Simulation summary

* Ta2Se8I (I422, tetragonal): DFT-PBEsol formation energy -0.6 eV per atom
* MnCo2Pd (P4mm, tetragonal): revPBE (remark: doubtful: it includes the strain energy of another functional's geometry) formation energy 0.0 eV per atom